Simulation summary

r²SCAN run on Mn3 Ni2 in P4/mmm, (110)-oriented surface, 7.8 Å thick film finished: mean distance to the nearest neighbour = 2.483 Å, distance between the film's outermost nuclei = 6.312 Å, shortest distance between two atoms = 2.394 Å
MACE-MPA-0 (machine-learned potential) run on CrB-type NiB, Sn_Ni, 1/12 substitution finished: substitution energy = 4.2 eV
r²SCAN run on α-SrSiO3 in C2/c, H substituting for O (site 4 of 5), 1 in 18 finished: computed widest gap near the Fermi level = 5.324 eV, computed gap between filled and empty levels = 0.000 eV
r²SCAN run on Be1 S2 Zn1 in Pmc21, (010)-oriented surface, 18.8 Å thick film finished: surface energy = 0.6 J/m²
HSE06 run on Cs2 F4 O2 Os1 in I4/mmm, N_O, 1/8 substitution finished: computed gap between filled and empty levels = 2.229 eV, net spin moment of the cell = 1 μB
vdW-DF-cx run on C8 Si7 Ti1 in Cm, neutral V_C (site 1 of 8), cell size N_atoms = 32 finished: computed widest gap near the Fermi level = 0.812 eV, computed gap between filled and empty levels = 0.000 eV
PET-OMat-S (machine-learned potential) run on Cr2 Ir9 Ni1 in P4/mmm, neutral V_Cr, 48-atom simulation cell, with respect to the elemental phases finished: defect formation energy = 2.7 eV
HSE12+SOC run on Ti2NbB4 in Immm, (100) surface, 7.6 Å film finished: density of states within about 0.2 eV of the Fermi level = 0.322 states/eV per atom
r²SCAN run on In2 O8 Sn1 Te1 in Cmmm, (010)-oriented surface, 3.5 Å thick film finished: computed smallest direct gap = 1.414 eV
BEEF-vdW run on Nb4 Pt1 Ta5, slab cut parallel to the (110) plane, roughly 9 Å in thickness, a {110} face of the cubic parent, outermost niobium substituted with zirconium finished: work function = 4.5 eV
PBEsol run on C1 Co2 Sc1 in P6222 finished: density of states within about 0.4 eV of the Fermi level = 0.861 states/eV per atom
HSE06 run on Al1 Mo1 O6 Sr2 in Fm-3m, neutral O_i, cell size N_atoms = 40 finished: density of states within about 0.4 eV of the Fermi level = 0.007 states/eV per atom, net spin moment of the cell = 2 μB, largest spin moment on one atom = 0.578 μB
HSE06 run on Hf3 O1 Zr1 in Pm-3m finished: density of states within about 0.4 eV of the Fermi level = 0.538 states/eV per atom
r²SCAN+D3(BJ) run on ordered AlTeBr0.5I0.5 in Cm, Bi_Te (site 1 of 2), 1/12 substitution (remark: doubtful) finished: substitution energy = 2.3 eV
HSE06 run on Si2 Ta1 in P3212, Co_Ta, 1/9 substitution finished: substitution energy = 2.9 eV
BEEF-vdW run on Cu1 V1 Zn6 in P4/mmm finished: density of states within about 0.4 eV of the Fermi level = 0.453 states/eV per atom
PBEsol run on O3 Sr1 Te1 in P21/c, Bi_Te, 1/8 substitution finished: substitution energy = 1.7 eV
r²SCAN+D3(BJ) run on Pt2 S2 Se4 Sn1 in C2/m, two-dimensional crystal, 1-layer slab finished: ionization potential = 6.2 eV
r²SCAN run on Au5 Sb3 in Pmm2, neutral V_Sb (site 1 of 3), Au-rich limit, 32-atom supercell (remark: doubtful: it includes the strain energy of another functional's geometry) finished: defect formation energy = 0.2 eV
r²SCAN run on Cu2LaSbO2SSe in Imm2 finished: mean electron mass = 0.41 electron masses
PET-OMat-S (machine-learned potential) run on Mn1 S4 Sc2 in C2/m, Fe_Mn, 1/4 substitution finished: substitution energy = 1.0 eV
r²SCAN-L run on Ag2 Ga1 S3 in Cc, (010)-oriented surface, 17.9 Å thick film (remark: doubtful: it includes the strain energy of another functional's geometry) finished: surface energy = 0.5 J/m²
r²SCAN run on Cu1 Y3 Zn2 in P4/mmm finished: density of states within about 0.4 eV of the Fermi level = 0.725 states/eV per atom, shear modulus (Hill average) = 36.38 GPa, Young's modulus (Hill average) = 92.62 GPa, elastic constant C11 = 108.0 GPa, elastic constant C12 = 47.40 GPa, elastic constant C13 = 48.91 GPa
v2-sregTM run on Au2 In1 Mg3 in P4/mmm, (101)-oriented surface, 9.5 Å thick film finished: work function = 3.9 eV
HISS run on Cs2 F6 Fe1 Rb1 in Fm-3m, (110)-oriented surface, 13.0 Å thick film finished: ionization potential = 8.2 eV
r²SCAN+D3(BJ) run on Pt2 Se8 Sn1 Ta1 in Pm, two-dimensional crystal, 2 monolayers finished: cleavage energy = 0.4 J/m²
r²SCAN run on Ba1 La2 S4 in I-42d, Cl_S, 1/16 substitution finished: lattice constant a = 8.988 Å, lattice constant c = 8.956 Å, mean distance from the doped site to its 8 nearest neighbours = 3.245 Å, change in volume per atom = 0.430 %
B3PW91 run on Cd3 Pb1 Se2 Te2 in Pm, neutral Se_i, cell size N_atoms = 32 finished: computed widest gap near the Fermi level = 2.099 eV, computed gap between filled and empty levels = 2.099 eV
PBEsol run on Co2 Cu9 Sb1 in P-3m1 (remark: not the ground state) finished: net moment = 0.2 μB per atom
r²SCAN run on Al3 Co2 Ir1 in P4/mmm, In_Ir, 1/4 substitution finished: density of states within about 0.4 eV of the Fermi level = 0.299 states/eV per atom, spin polarisation near the Fermi level = 28.12 %, largest spin moment on one atom = 0.798 μB
HSE12 run on Cu5 Rh1 in R32, (10-10)-oriented surface, 5.1 Å thick film finished: work function = 4.4 eV
PBEsol run on Cu1 Ge1 Ti1 in P63mc, (11-20)-oriented surface, 6.1 Å thick film finished: work function = 4.6 eV